Simulation summary

formula & space group & functional & result \\
\hline
Pd2Y3Si3 & Cmcm & r²SCAN & electrons per atom (filled shells, Y 4d) 2.0; band centre from the Fermi level (filled shells, Y 4d) -2.54 eV; electrons per atom (filled shells, Pd 4d) 9.2; band centre from the Fermi level (filled shells, Pd 4d) -3.76 eV; electrons per atom (filled shells, Si 3p) 3.1; band centre from the Fermi level (filled shells, Si 3p) -2.80 eV \\
Ga8Mn4Y & I4/mmm & r²SCAN & resistivity times mean free path along worst axis 41.6 ×10⁻¹⁶ Ω m² \\
Cu2Zr3 & P4/mmm & r²SCAN & width of hyperbolic range 0.00 eV; mean interband ε2 from 800 to 2500 nm 46 \\
CeTl2S3 & C2/m & r²SCAN+rVV10 & electron mass (along a) 24 m_e; electron mass (along b) 28 m_e \\